DFT results

When the (100) facet of SnIn3Pd4Ba2 [P-4m2] (top layer BaPd2In2, then BaPd2InSn) is calculated with DFT (r2SCAN), the work function Φ is 3.48 eV. When arsenic replacing tellurium (As_Te) in beta-gallium telluride (under the most favorable growth conditions for the defect) is calculated with r2SCAN+rVV10 with HSE06 band edges, the E_f(q = 0, E_F = E_VBM) is 0.83 eV and the E_f(q = -1, E_F = E_VBM) is 0.87 eV.